First-principles data

We ran HSE06 hybrid DFT on orthorhombic Ag2HgSiO4 in Fmm2, No. 42 and found that its computed least direct gap is 1.51 eV, its computed band gap with spin-orbit coupling is 1.09 eV and its computed least direct gap with spin-orbit coupling is 1.49 eV.
We ran r2SCAN+rVV10 on trigonal ordered Mg0.5Hg0.5Te in P3m1, No. 156 and found that its volume is 30.7 Å³/atom.